Simulation summary

The point defect Te(Se) (6-fold site) in ScAgSe2 [R3m] (site fraction 1/14) was studied in HSE06, where its substitutional energy equals 0.63 eV.